Calculated properties

Crystal	Symmetry	Case	Functional	CQ(¹⁴N) [MHz]	Spin density integrated over the atom's Voronoi cell [electrons]
beta-Si3N4	P63/m	Al on Si's site next to interstitial O, charge 0, spin 1/2, about C1 symmetry, nucleus: N with 1 O at 1.44 Å, 2 Si at 1.78 to 1.81 Å and 1 Al at 1.99 Å, 1.44 Å from the atom with the most spin	r2SCAN on HSE06 geometries	5.51	0.046